Simulation summary

gas-phase conversion of BCl3 to BCl2OCH2CH3 via protonolysis by CH3CH2OH with release of HCl
functional: transition-state theory with Eckart tunneling on PBE0-D3(BJ)//ωB97X-D3(BJ)
remark: the same calculation in ωB97M-V missed its lab check on rates
log₁₀ of the rate coefficient in cm³ molecule⁻¹ s⁻¹ at 100 °C in the high-pressure limit: -16.0
log₁₀ of the rate coefficient in cm³ molecule⁻¹ s⁻¹ at 200 °C in the high-pressure limit: -15.7
log₁₀ of the rate coefficient in cm³ molecule⁻¹ s⁻¹ at 300 °C in the high-pressure limit: -15.4
log₁₀ of the rate coefficient in cm³ molecule⁻¹ s⁻¹ at 400 °C in the high-pressure limit: -15.2

Si(100)-(2×1):F with one F per dimer Si atom, one impact of a neutral 75 eV Ar atom, incident along the normal, aimed at a point 0.1 Å from the middle of the widest gap between the top atoms, on a line that passes 1.89 Å from Si 1.2 Å below the top and 0.15 Å from Si 2.5 Å below the top, slab at 0 K, depths below the host's highest atom, negative above it
functional: r²SCAN molecular dynamics
remark: one trajectory, not a mean
projectile dNN (t = 21.3 fs): 1.97 Å
projectile dNN (t = 25.1 fs): 1.39 Å
projectile dNN (t = 26.9 fs): 1.27 Å
projectile dNN (t = 87.1 fs): 2.88 Å
projectile dNN (t = 211.9 fs): 2.28 Å
projectile dNN (t = 336.9 fs): 3.01 Å

monoclinic HfO2, tin substitutional on hafnium neighboring a tin substitutional on hafnium, charge -1, spin 1/2, about C1 symmetry, nucleus: O with 2 Sn at 2.05 to 2.43 Å and 2 Hf at 2.16 to 2.22 Å, 2.43 Å from the atom with the most spin
functional: PBEsol on HSE06 geometries
remark: this charge is never the stable one
Fermi contact hyperfine coupling a_iso of ¹⁷O: -76.1 MHz
anisotropic ¹⁷O hyperfine coupling constant b (A∥ = a + 2b): -4.73 MHz
nuclear quadrupole coupling constant of ¹⁷O: -3.46 MHz
Voronoi atomic spin population ρ: 0.052 electrons

O(2×1)/W(110) with threefold-hollow adsorption at θ_O = 0.5, Cl atom (in Cl3Ti; bonded to Ti, and to 2 W of the surface) of the adsorbed product of the step TiCl4 → TiCl3* + Cl*, coverage 0.88 per nm²
functional: PBEsol ΔSCF on r²SCAN+rVV10 geometries
remark: its lab check passed, but had no case like this; the product may have lower forms
Cl 2p3/2 BE (vs. EF, one-point calibration to experiment): 198.93 eV